Simulation summary

[harmonic transition-state theory on RPBE//rev-vdW-DF2] reaction Mo(CH2CHCH2)Cp(CO)2* + O* → Mo(cyclo[CCHCHCHCH])(CH2CHCH2)(CO)2* + OH* on Mo(111): common logarithm of the rate constant of the back reaction in s⁻¹ per site, at 300 °C and unit coverages = 4.1
[harmonic transition-state theory on r2SCAN+rVV10//rev-vdW-DF2] BH2F(a) → BH2(a) + F(a) on the Ru(0001) facet (remark: the same calculation in rev-vdW-DF2 missed its lab check on barriers): common logarithm of the rate constant of the back reaction in s⁻¹ per site, at 300 °C and unit coverages = 8.4, reactive sticking coefficient at 300 °C (log10) = 0.0